With r²SCAN molecular dynamics, we obtain for one impact of a neutral 75 eV Ar atom on Si(100)-(2×1) with F-saturated dimers (1 F on each dimer Si) (0° incidence, targeted 0.1 Å from the highest atom, which is F, passing 0.11 Å from F 1.5 Å over the top and 0.60 Å from Si level with the top, 0 K slab, z positive into the surface from the host's highest atom) (remark: one trajectory, not a mean) a kinetic energy of the projectile (at 29.7 fs) of 2.95 eV, a kinetic energy of the projectile (at 46.6 fs) of 2.43 eV, a kinetic energy of the projectile (at 103.6 fs) of 0.47 eV, a kinetic energy of the projectile (at 214.6 fs) of 0.43 eV, a kinetic energy of the projectile (at 337.6 fs) of 0.63 eV and a kinetic energy of the projectile (at 409.6 fs) of 0.61 eV.